Simulation summary

Within r2SCAN, α-aluminium hydride is found to have an energy above hull of 0.0 meV/atom, a cohesive energy of 2.72 eV/atom and a density of 1.49 g/cm³. Experiment gives it a cohesive energy of 2.67 eV per atom and a density of 1.48 g/cm³.

cubic Cu₃La₃Sb₄ in I4̄3d, No. 220 was studied in r2SCAN, where its band edge's slope at 300 K (conduction edge at a fixed lattice) equals -0.09 meV/K, its band edge's zero point shift (conduction edge at a fixed lattice) equals -9 meV and its band edge's shift at 300 K (conduction edge at a fixed lattice) equals -30 meV.